First-principles data

| Crystal | Symmetry | System | Method | Remark | Result |
|---|---|---|---|---|---|
| In3GaSe3S | P3m1 | -0.8% biaxial strain in the (0001) plane | PBE+D3(BJ) | - | hole conductivity effective mass (directional harmonic mean) 0.188 m_e; ΔE vs. the undeformed cell 1.178 meV atom⁻¹; mean in-plane stress σ∥ (positive = tensile) -0.727 GPa |
| Zn2Al3InSe8 | C2 | - | mBJ | doubtful | hole conductivity effective mass (directional harmonic mean) 0.484 m_e |
| CdMnZnS3 | Imm2 | +0.75% biaxial strain in the (001) plane | DFT (PBEsol) | doubtful | hole conductivity effective mass (directional harmonic mean) 2.355 m_e |
| LiPSe2 | Cc | biaxially strained by +0.8% in the (100) plane | DFT (PBE) | - | hole conductivity effective mass (directional harmonic mean) 0.629 m_e; ΔE vs. the undeformed cell 0.436 meV atom⁻¹; mean in-plane stress σ∥ (positive = tensile) 0.440 GPa |
| ordered WSe0.25Te1.75 | Pm | - | optB88-vdW | doubtful | hole conductivity effective mass (directional harmonic mean) 0.579 m_e |
| Na5LiS6 | Amm2 | - | DFT (PBE) | - | hole conductivity effective mass (directional harmonic mean) 0.992 m_e |
| BaFe2HfO6 | R3 | biaxially strained by -2.4% in the (0001) plane | DFT (PBEsol) | doubtful | hole conductivity effective mass (directional harmonic mean) 2.349 m_e |
| LaScO3 | P3m1 | - | r2SCAN+rVV10 | - | hole conductivity effective mass (directional harmonic mean) 1.991 m_e |
| GeSnS2Se2 | - | sheet, -1.2% uniaxial strain along a shortest lattice vector | DFT-LDA | doubtful: the gap is so narrow that the bands may be inverted | hole conductivity effective mass (directional harmonic mean) 0.411 m_e |
| ScInGa2O6 | R3 | - | WC | doubtful | hole conductivity effective mass (directional harmonic mean) 2.005 m_e |
| LaBiAl2O6 | R32 | - | DFT (PBE) | - | hole conductivity effective mass (directional harmonic mean) 1.867 m_e |
| YLuO3 | R32 | - | r2SCAN+rVV10 | doubtful | hole conductivity effective mass (directional harmonic mean) 1.768 m_e |
| ideal beta-cristobalite GeO2 | - | - | r2SCAN+D3(BJ) | doubtful | hole conductivity effective mass (directional harmonic mean) 1.902 m_e |
| Mg2InAlO5 | P63/mmc | - | r2SCAN meta-GGA | doubtful | hole conductivity effective mass (directional harmonic mean) 2.310 m_e |
| Cs2Pt3S2Se2 | Fmm2 | [100] axis strained uniaxially by -3% | DFT (PBEsol) | - | hole conductivity effective mass (directional harmonic mean) 0.999 m_e; ΔE vs. the undeformed cell 3.091 meV atom⁻¹; uniaxial stress (+ tensile, − compressive) -1.180 GPa |
| YLuSi2O7 | C2 | [001] axis strained uniaxially by +1.6% | r2SCAN meta-GGA | - | hole conductivity effective mass (directional harmonic mean) 2.774 m_e; ΔE vs. the undeformed cell 1.215 meV atom⁻¹; uniaxial stress (+ tensile, − compressive) 2.122 GPa |
| Pb3Zr2TiO9 | Amm2 | biaxially strained by -4.5% in the (100) plane | r2SCAN+rVV10 | - | hole conductivity effective mass (directional harmonic mean) 0.585 m_e; ΔE vs. the undeformed cell 49.62 meV atom⁻¹; mean in-plane stress σ∥ (positive = tensile) -14.05 GPa |
| InGa5Te6 | - | sheet, +2.4% in-plane biaxial strain | r2SCAN meta-GGA | - | hole conductivity effective mass (directional harmonic mean) 0.509 m_e; ΔE vs. the undeformed cell 7.710 meV atom⁻¹; average in-plane stress σ2D (+ tensile, − compressive) 1.271 N/m |
| InGaSeTe | - | sheet | DFT (PBEsol) | - | hole conductivity effective mass (directional harmonic mean) 0.194 m_e |
| In2SeS | - | sheet | r2SCAN meta-GGA | - | hole conductivity effective mass (directional harmonic mean) 4.658 m_e; mean 2D Young's modulus 57.03 N/m |
| YInF6 | P4/mmm | biaxially strained by -0.75% in the (110) plane | r2SCAN meta-GGA | doubtful | hole conductivity effective mass (directional harmonic mean) 3.536 m_e |
| ordered Sc0.5In0.5N | R-3m | - | rev-vdW-DF2 | doubtful | hole conductivity effective mass (directional harmonic mean) 0.415 m_e |
| ZrGeO4 | P-4m2 | - | DFT (PBEsol) | doubtful | hole conductivity effective mass (directional harmonic mean) 1.544 m_e |
| SnO2 | P6222 | - | DFT (PBEsol) | doubtful | hole conductivity effective mass (directional harmonic mean) 6.417 m_e |